DFT results

* trigonal Y2Cu2SnGe in P3m1: r2SCAN Re ε_r at 633 nm wavelength 11, dielectric loss factor ε″ at 633 nm wavelength 42
* tetragonal TaRh6Sn in P4/mmm: r2SCAN Re ε_r at 633 nm wavelength 4.9, dielectric loss factor ε″ at 633 nm wavelength 32
* rhombohedral SrCoO3 in R-3m: r2SCAN+U Re ε_r at 633 nm wavelength -3.7, dielectric loss factor ε″ at 633 nm wavelength 9.2
* La2RuIr3As4 in P-4m2: r2SCAN Re ε_r at 633 nm wavelength 6.3, dielectric loss factor ε″ at 633 nm wavelength 16